Computed values

Ag3AuGeSb3 (P4/mmm) by rMS-RPBEl (remark: doubtful: it includes the strain energy of another functional's geometry) => mixing energy relative to Au4GeSb3 and Ag4GeSb3 in the Pm-3m structure 3.918 meV/atom
Ag2Au2GeSb3 (P4/mmm, tetragonal) by rMS-RPBEl (remark: doubtful: it includes the strain energy of another functional's geometry) => mixing energy relative to Au4GeSb3 and Ag4GeSb3 in the Pm-3m structure 5.497 meV/atom